First-principles data

CsHgTaCl6 (P312, no. 149) | r²SCAN+rVV10 | energy separation ΔE to the next valence band 1.54 eV
Zr8Fe2Zn (C2/m, no. 12) | r2SCAN meta-GGA | maximum sphere-projected spin moment 1.48 μ_B
CaNb10O18 (Pc, no. 7) | r²SCAN shifted to the HSE06 gap | refractive index in the long-wavelength limit 3.20 | ε_inf 10.3 | n(589 nm) 3.73 | long-wavelength Δn 0.384 | optical anisotropy Δn (589 nm) 0.780 | energy at which direct absorption first reaches 1 per micrometre 1.11 eV
HfCo8Zn3 (P3m1) | r2SCAN meta-GGA | hafnium site moment -0.33 μ_B
Ba2PtSbN (P4/mmm, no. 123) | r²SCAN+rVV10 | total DOS at the Fermi energy calculated with SOC 0.26 per eV per atom
PbNb2F11 (Ibam, no. 72) | r2SCAN meta-GGA | orbital-resolved DOS at E_F for Pb 6s (eV⁻¹ per Pb atom) 0.002 | orbital-resolved DOS at E_F for Pb 6p (eV⁻¹ per Pb atom) 0.015 | orbital-resolved DOS at E_F for Nb 4d (eV⁻¹ per Nb atom) 0.52 | orbital-resolved DOS at E_F for F 2p (eV⁻¹ per F atom) 0.027
Bi6UO12 (R-3, no. 148) | r²SCAN shifted to the HSE06 gap | RI at 589 nm (polarization ⊥ c) 2.30 | refractive index at 589 nm for light polarized along c 2.33
La2ZnSi (P21/m) | r2SCAN meta-GGA | elastic constant C11 88.9 GPa | elastic constant C12 29.5 GPa | elastic constant C13 42.5 GPa | elastic constant C22 108 GPa | elastic constant C23 28.5 GPa | elastic constant C33 88.1 GPa
CsLi2BaBr5 (P4/mmm, no. 123) | r²SCAN+rVV10 | electron effective mass 0.71 m₀
K4Ba3PaO8 (C2/m, no. 12) | r2SCAN meta-GGA | net spin moment μ_S from a spin-orbit calculation 0.99 μB per formula unit
C12H8CuN2O4 (Cc, no. 9) | r²SCAN+rVV10 | avg. Bader vol. (N) 12.6 Å³ | avg. Bader vol. (H) 5.9 Å³ | avg. Bader vol. (Cu) 10.6 Å³ | avg. Bader vol. (C) 9.7 Å³ | avg. Bader vol. (O) 15.7 Å³
NiRhPt (Cm, no. 8) | r2SCAN meta-GGA | (ρλ)_max (worst transport axis) 9.18 ×10⁻¹⁶ Ω m² | current spin polarization -2 %
Rb2AuO2 (I4/mmm, no. 139) | r²SCAN+rVV10 | NN Au–O separation 1.92 Å | NN Rb–O separation 2.81 Å
Y2Ni2Ag (Cmmm, no. 65) | r2SCAN meta-GGA | R at λ = 450 nm 51 % | R at λ = 550 nm 57 % | R at λ = 633 nm 57 % | R at λ = 650 nm 57 %
Sc4CoGa (C2/c, no. 15) | r2SCAN meta-GGA | calculated band gap 0.00 eV
Cs2H2Po (C2/c, no. 15) | r²SCAN+rVV10 | calculated lowest direct bandgap 3.01 eV | calculated E_g^SOC 2.33 eV
ZrGa2Al (I-4m2, no. 119) | r2SCAN meta-GGA | real dielectric function ε_1(633 nm) 13 | Im(ε) at 633 nm 17
Rb3Sr2PuO6 (C2/m, no. 12) | r2SCAN meta-GGA | hull distance 0.0 meV/atom | crystal binding energy relative to isolated atoms 4.73 eV atom⁻¹ | density ρ 5.75 g cm⁻³
Sc2Rh12P7 (P-6, no. 174) | r2SCAN meta-GGA | (ρλ)_max (worst transport axis) 37.5 ×10⁻¹⁶ Ω m²
Mn6Ga5Al (Cmmm, no. 65) | r2SCAN meta-GGA | (ρλ)_max (worst transport axis) 28.7 ×10⁻¹⁶ Ω m²
BiCuRuO5 (C2/c, no. 15) | r²SCAN+U | Bi 6s orbital occupancy per atom 1.8 | centroid of the occupied Bi 6s PDOS (E_VBM = 0) -9.25 eV | Bi 6p orbital occupancy per atom 1.3 | centroid of the occupied Bi 6p PDOS (E_VBM = 0) -4.26 eV | Cu 3d orbital occupancy per atom 9.5 | centroid of the occupied Cu 3d PDOS (E_VBM = 0) -1.98 eV
Y2IrAuC (P4/mmm, no. 123) | r2SCAN meta-GGA | compression modulus 131 GPa
Ba3Sc2ZrO9 (P-3m1) | r2SCAN meta-GGA | O 2p orbital occupancy per atom 5.0 | O 2p-band center vs. E_F (occupied states) -1.53 eV
CeU3O8 (Cmmm, no. 65) | r²SCAN+U | cerium site moment 0.81 μ_B
TaNbNi4Ir2 (Amm2) | r2SCAN meta-GGA | absorptive part of the interband relative permittivity at 0.5 eV 51 | absorptive part of the interband relative permittivity at 0.75 eV 43 | absorptive part of the interband relative permittivity at 1 eV 44 | absorptive part of the interband relative permittivity at 1.25 eV 38 | absorptive part of the interband relative permittivity at 1.5 eV 39 | absorptive part of the interband relative permittivity at 2 eV 34
Zr2FeRu (P4/mmm, no. 123) | r2SCAN meta-GGA | absorptive part of the interband relative permittivity at 3 eV 20 | absorptive part of the interband relative permittivity at 5 eV 14
CaPdAg (Imma, no. 74) | r2SCAN meta-GGA | mean Bader effective charge Q_B of Ca 1.35 e | mean Bader effective charge Q_B of Pd -0.85 e | mean Bader effective charge Q_B of Ag -0.50 e
huntite (CaMg3(CO3)4) | r2SCAN meta-GGA | C 2p orbital occupancy per atom 1.4 | centroid of the occupied C 2p PDOS (E_VBM = 0) -6.09 eV | O 2p orbital occupancy per atom 4.9 | centroid of the occupied O 2p PDOS (E_VBM = 0) -3.23 eV
SrCa2MgPd (P4/mmm, no. 123) | r2SCAN meta-GGA | (ρλ)_max (worst transport axis) 24.3 ×10⁻¹⁶ Ω m² | current spin polarization -12 %
CaMnIrSi2 (I-4m2, no. 119) | r2SCAN meta-GGA | E_form -0.76 eV atom⁻¹
LiCu2BP2O8(OH)2 (C2/c) | r²SCAN+U | Curie temperature 4.5 K | T_MF 6.3 K | Curie–Weiss temperature 6.3 K | magnon bandwidth W 5.8 meV | spin-wave stiffness 11 meV Å² | micromagnetic exchange constant 0.05 pJ/m
Ta2VRu5 (Pbam, no. 55) | r2SCAN meta-GGA | free-carrier plasma energy without interband screening 3.29 eV | smallest principal Drude plasma energy ħω_p 2.81 eV | lowest plasmon energy ħω_pl 11.15 eV | fraction of incident sunlight absorbed by an opaque specimen 41 % | luminous transmittance of a 10 nm thick film 11 % | spectral width of the indefinite-permittivity range 0.00 eV